Simulation summary

At the DFT-r2SCAN level, K2Os2O9 in C2/c shows an E_form of -1.31 eV atom⁻¹. At the DFT-HSE06 level, BeO2Zn in #122 shows a computed band gap of 4.62 eV. At the DFT-r2SCAN level, C3Ta2W in #71 shows a computed band gap of 0.00 eV. According to r²SCAN+rVV10, cadmium(II) telluride (CdTe) in #58 has an E_form of -0.50 eV atom⁻¹. When CdTe (F-43m) is measured, the formation enthalpy is -92 kJ/mol (298 K).